{"compound": "γ-brass Pd2Zn11", "method": "r²SCAN", "incompressibility [GPa]": 116}
{"compound": "Li3Pd4Sc3Te14", "space_group": "P3m1, no. 156", "method": "r²SCAN+rVV10", "E_f [eV/atom]": -0.82}
{"compound": "BaCa2Ru2O7", "space_group": "Cmc2_1, no. 36", "method": "r²SCAN", "remark": "the magnetic order is undecided", "magnetic moment per atom [Bohr magnetons per atom]": 0.33}
{"compound": "GdMg11FeSi11O36", "space_group": "P1", "method": "r²SCAN", "remark": "the magnetic order is undecided", "highest magnetic moment on any atom [Bohr magnetons]": 6.80, "μ0M [T]": 0.05, "energy gain of the FM state over the most stable alternative spin configuration [meV per magnetic atom]": -4}